Computed values

Calculations on Cs2ThCl4IBr in Cm with hybrid DFT (HSE06) yield a calculated energy gap of 5.2 eV.